Computed values

| crystal | symmetry | system | theory | result |
|---|---|---|---|---|
| SnCdSi2O6 | C2/c | - | SevenNet-0 (machine-learned potential) | lowest zone-center optical phonon frequency (negative if imaginary) 56.88 cm⁻¹ |
| tetragonal Zr<sub>3</sub>TiO<sub>8</sub> (zirconium titanium oxide) | P-4m2, tetragonal | - | MACE-MPA-0 (machine-learned potential) | V/N 11 Å^3/atom |
| trigonal As<sub>2</sub>GaIn<sub>2</sub>Sb | P-3m1, trigonal | (0001) biaxial strain, ε = -1.6% | WC | mean density of states in a window of roughly ±0.2 eV centred on E<sub>F</sub> 0.474 states/eV per atom |
| hexagonal GePt<sub>4</sub>Si | P-6m2, hexagonal | at 2.5 gigapascals | DFT (LDA) | mean density of states in a window of roughly ±0.2 eV centred on E<sub>F</sub> 0.467 states/eV per atom |